Simulation summary

Formula	Symmetry	Functional	Average volume per atom [A^3/atom]
SnTaS₃Se	Pm	rev-vdW-DF2	23.0